| compound | system | method | electron affinity χ [eV] |
|---|---|---|---|
| indium arsenide | (110) film, about 13 Å thick, with antimony in place of the outermost arsenic | DFT-PBEsol | 4.19 |